Simulation summary

compound & symmetry & method & conduction-band effective mass [m0] \\
\hline
HfNiGe & F-43m & DFT-PBE & 0.63 \\
BaSnP2O8 & P-3m1, No. 164 & DFT-PBEsol & 0.58 \\